Calculated properties

crystal, symmetry, system, method, remark, result, experiment
TiMoS4, P-6m2, +3% biaxial strain in the (0001) plane, r²SCAN+D3(BJ), -, cell parameter a 3.341 Å; c 12.01 Å; ρ 3.894 g/cc; mean distance to the closest neighbouring atom 2.441 Å; shortest Ti–X distance (X in the first shell) 2.438 Å; first-shell Ti bond distance (max.) 2.438 Å, -
NbTaCSi, R3m, -, SevenNet-l3i5 (machine-learned potential), -, E_f -0.6 eV/atom, -
K4AgAlSn2, C2/m, -, revPBE, -, V/N 38 Å3/atom, -
awaruite (Ni3Fe), -, -3% biaxial strain in the (001) plane, PBE, -, ρ 8.926 g/cc; mean distance to the closest neighbouring atom 2.429 Å; shortest Fe–X distance (X in the first shell) 2.429 Å; first-shell Fe bond distance (max.) 2.509 Å; ε⊥ (normal to the (001) plane) 3.254 %, -
PtPdNi2Si4, Pm, +0.8% biaxial strain in the (001) plane, PBEsol, -, V/N 13 Å3/atom, -
Fe2RhPd, P4/mmm, -, PBEsol, not the ground state, total magnetic moment per atom 1.7 Bohr magnetons per atom, -
Sn3S2Se, P-3m1, on the lattice of Pb3S2Se, PBEsol, -, mean distance to the closest neighbouring atom 2.967 Å; ⟨d⟩ from the Sn site to its 6 NNs 2.980 Å, -
Zn2SSe, P3m1, -3% biaxial strain in the (0001) plane, Stillinger-Weber (force field), -, E(ε) − E(0) 19.03 meV per atom; average in-plane stress (tensile positive) -5.300 GPa, -
HfZrO4, P-4m2, -1.5% biaxial strain in the (100) plane, PBEsol, -, static relative permittivity 59, "Hf0.5Zr0.5O2 (alloy): static permittivity 61 (10 nm film, 1 kHz, zero bias, oxygen-deficient (0.1 s ozone dose), mixed orthorhombic/tetragonal, small-signal capacitance)"
tetragonal GeO2, -, +2% biaxial strain in the (100) plane, PBEsol, -, conduction-band effective mass 0.21 m_e, -
AlVO3, Pm-3m, -, PBEsol, -, electronic DOS in a window of about ±0.2 eV centered on the Fermi energy 0.554 states/eV per atom; spin polarization near EF 100 %; Hill shear modulus 112.8 GPa; VRH-averaged elastic modulus E 286.6 GPa; elastic stiffness coefficient c11 407.4 GPa; elastic stiffness coefficient c12 108.5 GPa, -
Sr2HfNbO6, P4/mmm, -, PBEsol, -, V/N 13 Å3/atom, -